Computed values

crystal & space group & system & functional & remark & result \\
\hline
Ge & Fd-3m, #227 & Pt dopant on the Ge lattice site at the Shockley partial with 90° between its line and Burgers vector, Burgers vector 1/6⟨112⟩, line along ⟨110⟩, glide plane (111), core structure: glide set, with the single-period reconstruction, one defect per 16.1 Å of line & r²SCAN & - & distance between Pt and its closest neighboring atom at the core, charge 0 2.39 Å; net atomic charge of Pt at the dislocation core from Löwdin population analysis, charge state 0 0.38 e; distance r from the core center, most stable site, charge state 0 1.0 Å; Voronoi excess volume, before segregation, of its most favourable core site at charge 0 0.8 % \\
an extra Pt atom in amorphous Al2O3 & - & charge -1, mean over cells' lowest sites & r²SCAN & this method missed its lab check; a learned potential made the glass & NN distance around Pt 2.28 Å \\